Task: estimate the PBEsol result for SiGe (Cm) (+0.75% shear strain between [001] and [010]).
Answer: avg. NN distance r_NN 2.391 Å, min. Ge–1NN distance 2.395 Å and maximum distance from Ge to its first-shell neighbors 2.453 Å

Q: What does PBE give for tetragonal Cu-Co-Al compound CuCoAl₂ (P4/mmm)?
A: The net magnetization is 0.1 Bohr magnetons per atom.

Q: What does PBEsol give for ZrO2 (P42/mnm) (on the lattice of SnO2)?
A: The avg. NN distance r_NN is 2.059 Å and the Zr-site bond length averaged over the 6 nearest neighbours is 2.070 Å.

Task: estimate the r2SCAN result for monoclinic NaFeSn₂O₆ (sodium iron tin oxide) (C2/c) (under biaxial strain of +0.8% in the (001) plane) (remark: not the ground state).
Answer: net magnetization 0.5 Bohr magnetons per atom